Calculated properties

Calculations on the reaction C3H7O* → C3H6O + H* at a full inhibitor layer of isopropanol (bound by iPrOH → C3H7O* + ½ H2; 3.8 per nm²) on clean Ru(0001) surface (1.57 nm² cell) with rev-vdW-DF2//r²SCAN+rVV10 (remark: r2SCAN+rVV10 missed its lab check on layers' densities and losses) yield a reaction energy with products adsorbed of 0.20 eV, an overall reaction energy to the desorbed, non-interacting products of 0.92 eV and a reaction energy for desorption of the gaseous product of 0.72 eV. Calculations on the gas-phase reaction Al(CH3)3 + SiH3NHSiH3 → Al(N(SiH3)2)(CH3)2 + CH4 (second reactant: a molecular model of an imide bridge; surface modeled: silicon nitride) with PBE0-D3(BJ)//ωB97X-D3(BJ) (remark: not checked against measurements) yield a ΔH‡(298 K) relative to separated reactants on the singlet surface of -4.4 kJ mol⁻¹. With r²SCAN+rVV10, we obtain for BCl3 adsorbed on non-crystalline HfO$_{2}$ with 6.7 surface OH groups per square nanometer (1.19 nm² cell) (remark: not checked against measurements; includes a surface proton's move; one patch of a glass that a learned potential made) an adsorption energy for molecular (undissociated) adsorption, negative if favourable of -2.25 eV. With r²SCAN ΔSCF on r²SCAN+rVV10 geometries, we obtain for a Cl atom (bonded to 2 Ni and Al of the surface) of reacted ClF3 (split into Cl (on Al and Ni) and 3 × F (on Al)) on bare NiAl(110) (coverage 1.08 per nm²) (remark: not checked against measurements; other products may be lower) a Cl 2p3/2 binding energy shift relative to Cl bonded to 3 F in gas-phase ClF$_{3}$, with the work function of the adsorbate-free surface added of -8.99 eV, an initial-state contribution to ΔCEBE(Cl 2p3/2) w.r.t. Cl bonded to 3 F in an isolated ClF$_{3}$ molecule, with the work function φ of the adsorbate-free slab added of -5.33 eV and a screening contribution to the Cl 2p3/2 binding energy shift with respect to Cl bound to 3 F in gaseous ClF$_{3}$, with the work function of the adsorbate-free surface added of -3.66 eV. With HSE06 on r²SCAN geometries, we obtain for a Zn atom (bonded to 4 O; 2.54 Å from the defect) at interstitial H (charge +1; as a hydroxyl; nearest metals Zn at 2.4 Å, Zn at 2.5 Å, In at 2.7 Å, Ga at 2.7 Å and Zn at 2.8 Å) in amorphous InGaZnO4 (cooled at 3 K/ps) (remark: such values missed their lab check; a learned potential made the glass; includes a lasting rearrangement of the glass) a ⁶⁷Zn quadrupole coupling constant (C_Q) of -16.5 MHz. With HSE06 + Boltzmann transport with a constant relaxation time, we obtain for the yttrium copper phosphide YCuP$_{2}$ (P4/nmm, no. 129) (r2SCAN structure) (remark: the same calculation in r2SCAN missed its lab check on Hall coefficients for a constant mean free path; the mean Hall coefficient's sign depends on the scattering that is assumed; so anisotropic that a polycrystal's value can lie far from the mean; numerically unsure, as it hardly conducts in one direction) an ordinary R$_{H}$ at 295 K (H ∥ a, low-field limit, negative if electron-like) of -5.75 ×10⁻¹⁰ m³/C, an ordinary part of the weak-field Hall coefficient at 295 K for H//c (R$_{H}$ < 0 if electron-like) of 0.712 ×10⁻¹⁰ m³/C and an ordinary R$_{H}$ at 295 K (low-field limit, directional average, negative if electron-like) of -3.60 ×10⁻¹⁰ m³/C. With r²SCAN+rVV10, we obtain for the etch step (*O)SiF3 + HF(g) + NH3(g) → *OH + NH3(g) + SiF4(g) (HF breaking the last Si-O back bond, with NH3 as the proton's relay; once the site has reacted with 1 HF) on a-SiO$_{2}$ with 4.1 F atoms/nm² (at the Si that starts bonded to F at 1.56, F at 1.57, F at 1.57 and O at 1.61 Å, whose 1.61 Å bond breaks, 1.45 nm² cell) (remark: one patch of a glass that a learned potential made; one site of one small amorphous model; the surface is metastable, as it has a lower form) a final-state length of the newly formed O–H bond of 0.96 Å. With RPBE-D3//r²SCAN+rVV10, we obtain for AlCl3 adsorbed on Si(100)-(2×1), with one H on each dimer atom (coverage 0.85 per nm², intact) (remark: not checked against measurements) an adsorption energy relative to ½ Al$_{2}$Cl$_{6}$ of -0.09 eV.